Compound & Space group & System & Functional & Result & measured \\
\hline
(10-10)-oriented Ge2Pd6Si surface & P-62m & 11.6 Å thick film & LDA & vacuum work function 4.98 eV & - \\
(0001)-oriented Rh3W surface & P6_3/mmc & 8.8 Å thick film & PBEsol & DOS near EF (about ±0.2 eV) 1.178 states/eV per atom & - \\
rutile TiO2 & P42/mnm & (110) surface, 12.9 Å film & PBEsol & E_vac − E_CBM 5.30 eV & TiO2 (rutile, P42/mnm): electron affinity 3.9 eV (approximate) \\
(110)-oriented NTa2 surface & I4_1/amd & 6.2 Å thick film & PBEsol & surface energy γ 3.27 J/m^2 & - \\